DFT results

ErFe2Si2 (I4/mmm), -2% biaxial strain in the (001) plane by MS-B86bl -> net magnetic moment 0.88 μB per atom
Ag2SnSSe2 (Cmc21) by r²SCAN -> lattice constant a 12.66 Å, lattice constant b 7.353 Å, lattice constant c 6.855 Å, density 5.457 g/cm³, mean distance to the nearest neighbour 2.520 Å
Pt₂HfS₂Se₄ (C2/m) by r2SCAN+D3(BJ) (remark: without LO-TO splitting) -> highest zone-center phonon frequency 325 cm⁻¹
Cd₃ScLuLa (I4/mmm), constrained to the LaLuScAg₃ lattice by HSE06 -> calculated band gap 0.00 eV